LDA predicts that a 2D form of alpha-GaTe (thickness of 2 layers) has an EA of 4.00 eV.
GGA-PBEsol gives the (112̄0) face of hexagonal-diamond Ge (6.0 Å slab, dangling bonds saturated with H) an EA of 3.06 eV.
vdW-DF-cx gives the (001) surface of PtSiS in P213 (5.8 Å film) an EA of 4.78 eV.
LAK gives the (100) surface of HfWO4 in P21 (9.8 Å film) an EA of 4.23 eV.
PBE+D3 gives a 2D form of Janus SnSSe (thickness of 3 layers) (remark: doubtful) an EA of 5.70 eV.
optB88-vdW predicts that a 2D form of HfSSe in C2/m (layer number N = 1) (remark: doubtful: the k-points may have missed a band edge, or a crossing of bands) has an EA of 5.22 eV.
LDA predicts that a 2D form of Sb₄S₃Te₃ in Cm (thickness of 2 layers) (remark: doubtful) has an EA of 5.63 eV.
r²SCAN gives the (110) face of rock-salt AlN (12.9 Å thick layer) an EA of 3.23 eV. Measurements on AlN (P63mc) find an electron affinity of 1.9 eV.